NbCs<sub>2</sub>OF<sub>5</sub> in I4mm; r2SCAN; formation energy -3.26 eV/atom
AlLuK<sub>2</sub>O<sub>4</sub> in P2/m; MACE-MPA-0+D3(BJ) (machine-learned potential); formation energy -2.74 eV/atom
BaMgBiBr in R-3m; optB88-vdW; formation energy -1.38 eV/atom
Sn<sub>2</sub>Al<sub>3</sub>RuSc<sub>3</sub> in P-62m; OFR2 (remark: doubtful: it includes the strain energy of another functional's geometry); formation energy -0.66 eV/atom
Al<sub>2</sub>PAs in R3m; PBEsol; formation energy -0.50 eV/atom
BiHgBaK in F-43m; PET-MAD-S 1.6 (machine-learned potential); formation energy -0.76 eV/atom
Ti<sub>3</sub>C<sub>2</sub>N in P-3m1; rev-vdW-DF2 (remark: doubtful: it includes the strain energy of another functional's geometry); formation energy -1.33 eV/atom
CoZrSi<sub>2</sub> in R-3m; PBEsol; formation energy -0.82 eV/atom
InMgZr<sub>2</sub> in Cmmm; revTPSS; formation energy -0.20 eV/atom
Al<sub>4</sub>GaP<sub>2</sub>As<sub>3</sub> in Imm2; PET-MAD-S 1.6 (machine-learned potential); formation energy -0.62 eV/atom
HfCu6Ga in P4/mmm; r2SCAN; formation energy 0.00 eV/atom
B<sub>2</sub>NP in P-4m2; PBEsol; formation energy -0.38 eV/atom
HfZnN<sub>2</sub> in I4<sub>1</sub>/amd; RPA@r²SCAN; formation energy -1.07 eV/atom
Ge<sub>4</sub>Si in I4/mmm; r2SCAN; formation energy 0.51 eV/atom
YCuP2 in I-4m2; r²SCAN+rVV10; formation energy -0.95 eV/atom
WNiP<sub>2</sub> in P6<sub>3</sub>/mmc; SOGGA; formation energy -0.59 eV/atom